DFT results

DFT-r2SCAN predicts that Cu(i) diffusion in zircon (ZrSiO4) (path: the lowest for long-range travel along one line, charge +1) (remark: not checked against measurements) has a lowest eigenvalue of the saddle-point elastic dipole tensor relative to the orientation-averaged ground state (positive for lattice expansion) of -0.2 eV, a middle eigenvalue of ΔP = P_saddle − ⟨P_ground state⟩, with ⟨ ⟩ the average over orientations (positive for lattice expansion) of 0.5 eV and a largest principal value of the saddle-point elastic dipole tensor relative to the orientationally averaged ground-state dipole tensor (positive for lattice expansion) of 0.7 eV. RPBE on r2SCAN geometries gives Ag on Cu's site at the coherent twin boundary on (111) in Cu (copper) in Fm-3m, no. 225 (remark: not checked against measurements) an E_seg at the site nearest the fault plane, negative for binding of -0.009 eV.